DFT results

We ran LAK ΔSCF on r²SCAN geometries on an O atom (neighbours Ga at 1.79 Å (which has 4 O), In at 2.11 Å (5 O), In at 2.12 Å (6 O)) in amorphous In-Ga-O with In:Ga = 1:1 (non-defective cell, melt-quench realization 5) (remark: not checked against measurements; a learned potential made the glass) and found that its core-level O 1s binding-energy shift (relative to its element's mean in the defect-free film) is -0.12 eV.
We ran r²SCAN ΔSCF on an O atom (of a hydroxyl; neighbours Zn at 1.99 Å (which has 4 O), Zn at 2.03 Å (4 O), Zn at 2.31 Å (5 O); H at 0.966 Å; 0.97 Å from the defect) at an O vacancy holding two H (charge +2; as one H on metal and a hydroxyl; the missing O was bonded to 4 Zn; nearest metals Zn at 1.9 Å, Zn at 1.9 Å, Zn at 2.3 Å, Zn at 2.9 Å and Zn at 3.1 Å) in amorphous Ga-Zn-O with Ga:Zn = 1:5 (remark: a learned potential made the glass; without the cell's charged background, about 0.2 eV higher per unit of positive charge) and found that its core-level O 1s binding-energy shift (relative to its element's mean in the defect-free film) is 1.36 eV.
We ran r²SCAN ΔSCF on an O atom (neighbours In at 2.03 Å (which has 5 O), In at 2.12 Å (5 O), In at 2.16 Å (5 O); 2.71 Å from the defect) at an O vacancy holding one H (charge +1; as H on metal; the missing O was bonded to 3 In; nearest metals In at 2.1 Å, In at 2.3 Å, In at 2.5 Å, In at 3.1 Å and In at 3.2 Å) in non-crystalline In–Ga–Zn oxide with [In]:[Ga]:[Zn] = 4:1:1 (remark: not checked against measurements; a learned potential made the glass; without the cell's charged background, about 0.2 eV higher per unit of positive charge) and found that its core-level O 1s binding-energy shift (relative to its element's mean in the defect-free film) is -0.48 eV.
When an O atom (bonded to 2 H at 1.00 to 1.01 Å and 1 Al at 1.99 Å; 2.3 Å from the defect's centre; 1.0 Å into the amorphous Al2O3 from the interface) at an O dangling bond (backed by one Al) (charge -1; 1.4 Å into the amorphous Al2O3 from the interface) in a stack of a-Al$_2$O$_3$/1L-WSe$_2$ heterostructure is calculated with HSE06 ΔSCF on HSE06+D3(BJ) geometries (remark: atoms' shifts narrowly missed their lab check; one small model of the interface; includes a wider rearrangement of the stack; a bond of the stack has broken), the core-level O 1s binding-energy shift (relative to the mean line inside the amorphous Al2O3 without the defect) is 0.52 eV.
When the O atom (of those within 4 Å) whose 1s level changes most at interstitial H (charge -1) in amorphous Ga-Zn-O with Ga:Zn = 5:1 is calculated with r²SCAN ΔSCF (remark: not checked against measurements; a learned potential made the glass; without the cell's charged background, about 0.2 eV higher per unit of positive charge; some sites include a lasting rearrangement of the glass; most sites probably have a lower form), the core-level O 1s binding-energy shift (relative to its element's mean in the defect-free film, mean over 32 sites) is -0.48 eV, the core-level O 1s binding-energy shift (relative to its element's mean in the defect-free film, lowest of 32 sites) is -1.41 eV, the core-level O 1s binding-energy shift (relative to its element's mean in the defect-free film, highest of 32 sites) is 0.80 eV, the core-level O 1s binding-energy shift (relative to its element's mean in the defect-free film, mean over the 8 sites where it's bonded to 2 Ga and 1 Zn) is -0.73 eV, the core-level O 1s binding-energy shift (relative to its element's mean in the defect-free film, mean over the 18 sites where it's bonded to 3 Ga) is -0.35 eV and the core-level O 1s binding-energy shift (relative to its element's mean in the defect-free film, mean over the 4 sites where it's bonded to 3 Ga and 1 Zn) is -0.26 eV.
When an O atom (bonded to 1 Si at 1.86 Å and 3 W at 2.09 to 2.31 Å; bonded to the added Si; 1.4 Å outside the electrode's outer plane) at Si on Hf's site (2.8 Å into the monoclinic HfO2(010) from the electrode's outer plane) in a stack of W(110)-electrode/monoclinic HfO$_2$(010)/W(110)-electrode structure is calculated with LAK ΔSCF on r²SCAN geometries (remark: atoms' shifts narrowly missed their lab check; one small model of the interface; includes a wider rearrangement of the stack; atoms move off their sites), the core-level O 1s binding-energy shift (relative to the same atom without the defect) is 0.42 eV.
We ran LAK ΔSCF on r²SCAN geometries on an O atom (neighbours Ga at 1.88 Å (which has 5 O), Ga at 1.90 Å (5 O), Ga at 1.97 Å (4 O); 2.43 Å from the defect) at interstitial H (charge -1; as H on metal; nearest metals Ga at 1.6 Å, Ga at 1.7 Å, Ga at 2.7 Å, Ga at 3.1 Å and Ga at 3.1 Å) in amorphous In-Ga-O with In:Ga = 1:5 (remark: not checked against measurements; a learned potential made the glass; usually not the lowest form at this charge; without the cell's charged background, about 0.2 eV higher per unit of positive charge) and found that its core-level O 1s binding-energy shift (relative to its element's mean in the defect-free film) is -0.01 eV.
We ran PBEsol ΔSCF on HSE06 geometries on an O atom (bonded to 3 Hf at 2.02 to 2.08 Å; 2.7 Å from the defect's centre; 3.5 Å into the amorphous HfO2 from the interface) at an O vacancy (charge +2; 5.3 Å into the amorphous HfO2 from the interface) in a stack of HfO$_2$/Si(001) (remark: atoms' shifts narrowly missed their lab check; one small model of the interface; includes a wider rearrangement of the stack; atoms move off their sites; the defect has rebonded away from its first site; not converged with the cell's size) and found that its core-level O 1s binding-energy shift (relative to the mean line inside the amorphous HfO2 without the defect) is 0.42 eV and its initial-state part of the O 1s shift (relative to the mean line inside the amorphous HfO2 without the defect) is 0.38 eV.